compound & case & theory & remark & result \\
\hline
indium zinc oxide (amorphous, 1 In per 2 Zn) & H atom (neighbours Zn at 1.76 Å (which has 4 O), In at 1.86 Å (4 O), In at 2.38 Å (5 O); nearest O at 2.43 and 2.46 Å) at an O vacancy with one H 2.7 Å away (charge 0; as H on metal; the missing O was bonded to 1 In and 3 Zn; the metals nearest to the vacant site are Zn at 1.8 Å, Zn at 1.9 Å, Zn at 1.9 Å, In at 2.6 Å and In at 2.9 Å) & HSE06 on r2SCAN geometries & not checked against measurements; a learned potential made the glass; it may ionize in a larger cell; this form is never the stable one in HSE06 & isotropic part of the ¹H hyperfine tensor 33.1 MHz; ¹H hyperfine interaction along the principal axis of weakest coupling 31.4 MHz; principal ¹H hyperfine coupling constant of intermediate magnitude 31.5 MHz; ¹H hyperfine coupling tensor principal component (largest in magnitude) 36.3 MHz \\
amorphous In-Ga-Zn oxide (In:Ga:Zn = 1:4:1) & H atom (neighbours Ga at 1.64 Å (which has 3 O), In at 2.20 Å (5 O); nearest O at 2.59 and 2.75 Å) at an O vacancy holding one H (charge 0; as H on metal; the missing O was bonded to 1 In and 2 Ga; nearest metals Ga at 1.7 Å, Ga at 1.9 Å, In at 2.4 Å, Ga at 3.4 Å and Zn at 3.5 Å) & DFT-r2SCAN & not checked against measurements; a learned potential made the glass; it may ionize in a larger cell; this form is never the stable one in HSE06 & isotropic part of the ¹H hyperfine tensor 109 MHz; ¹H hyperfine interaction along the principal axis of weakest coupling 103 MHz; principal ¹H hyperfine coupling constant of intermediate magnitude 105 MHz; ¹H hyperfine coupling tensor principal component (largest in magnitude) 119 MHz \\
amorphous 1:3:6 indium-gallium-zinc oxide & H that isn't a hydroxyl's at an O vacancy holding one H (charge 0; with one electron trapped on metals) & LAK on r2SCAN geometries & not checked against measurements; a learned potential made the glass; such forms are almost never the stable ones; some sites may ionize in a larger cell & isotropic ¹H hyperfine coupling, mean over the 5 sites where it's bonded to 1 In and 1 Zn 68 MHz; ⟨A_iso⟩ for ¹H over the 7 sites bonded to 2 Zn 62 MHz \\
amorphous InGaZnO4 quenched at 3 K/ps & H atom (neighbours In at 1.77 Å (which has 3 O), Ga at 1.94 Å (4 O); nearest O at 2.30 and 2.65 Å) at an O vacancy with one H 2.5 Å away (charge 0; as H on metal; the missing O was bonded to 3 In; the metals nearest to the vacant site are In at 2.1 Å, In at 2.1 Å, In at 2.2 Å, Zn at 2.9 Å and Ga at 3.5 Å) & HSE06 on r2SCAN geometries & not checked against measurements; a learned potential made the glass; it may ionize in a larger cell; this form is never the stable one in HSE06 & isotropic part of the ¹H hyperfine tensor 101 MHz; ¹H hyperfine interaction along the principal axis of weakest coupling 98.0 MHz; principal ¹H hyperfine coupling constant of intermediate magnitude 100 MHz; ¹H hyperfine coupling tensor principal component (largest in magnitude) 104 MHz \\
amorphous In-Ga-Zn oxide (In:Ga:Zn = 4:2:3) & H that isn't a hydroxyl's at an O vacancy holding one H (charge 0; with one electron trapped on metals) & HSE06 on r2SCAN geometries & not checked against measurements; a learned potential made the glass; such forms are almost never the stable ones; most sites may ionize in a larger cell; some sites have a separate and much higher structure than the next lower charge's & ¹H isotropic hyperfine coupling a_iso averaged over 12 sites 101 MHz; lowest ¹H A_iso among 12 sites 6.0 MHz; highest isotropic hyperfine constant a_iso of ¹H across 12 sites 370 MHz; 1σ scatter of the ¹H Fermi contact coupling over 12 sites 99 MHz \\